Computed values

Within PET-OMat-S (machine-learned potential), ZrRhAs (P-62m) is found to have a minimum optical phonon frequency ω_min at the Γ point (imaginary modes negative) of 84.85 cm⁻¹.
A sheet of Si2Te (Cmcm, #63) (2 ML) was studied in DFT-LDA, where its density of states within about 0.2 eV of the Fermi energy equals 0.146 states/eV per atom.
Within HSE03, SnPt2STe3Se2 (Cm) is found to have a calculated energy band gap of 0.00 eV.
In2Al3P4As (Imm2) was studied in r2SCAN meta-GGA, where its cell parameter a equals 4.014 Å, its lattice parameter b equals 20.04 Å, its unit-cell parameter c equals 5.678 Å, its density ρ equals 3.703 g/cc, its ⟨dNN⟩ equals 2.411 Å and its avg. distance from Al to its 4 NNs equals 2.394 Å.
Within DFT (PBEsol), an Al-on-Ga substitution in Mg2RuGa3 (R-3m, #166) (site fraction 1/12) is found to have a density of states within about 0.4 eV of the Fermi energy of 0.397 states/eV per atom.
A sheet of InSb3STe5 (Cm, #8) (layer number N = 1) was studied in r2SCAN+D3(BJ), where its ΔEf equals -0.16 eV per atom.
Within r2SCAN+D3(BJ)-ATM+SOC, a sheet of ScI3 (R-3) (1 layer) is found to have a cleaving energy of 0.17 J/m2.
Within HSEsol, the (101) surface of CaNi4Sn2 (I4/mcm) (13.6 Å film) is found to have a density of states within about 0.2 eV of the Fermi energy of 0.378 states/eV per atom.
Within DFT (PBEsol), a Ga-on-Pt substitution (next to 4 Mo and 8 W) in ordered W1.5Mo1.5Pt (P4mm, #99) (site fraction 1/8) is found to have a density of states within about 0.4 eV of the Fermi energy of 0.741 states/eV per atom.
the Pb2CdSn2S5(11-20) surface (R-3m, #166) (thickness t = 4.1 Å) was studied in SevenNet-l3i5 (machine-learned potential), where its surface formation energy equals 0.09 J/m2.
the AgCuAu2Sn2(0 1 0) surface (Cmme, #67) (thickness t = 6.6 Å) was studied in r2SCAN meta-GGA (remark: doubtful), where its density of states within about 0.2 eV of the Fermi energy equals 0.289 states/eV per atom.
Within GW (G0W0@r2SCAN), a neutral Be vacancy in BeInAlSe4 (I-4) (56-atom cell) is found to have a calculated maximum bandgap in the neighbourhood of the Fermi energy of 1.783 eV and a calculated E_gap (HOMO-LUMO) of 1.783 eV.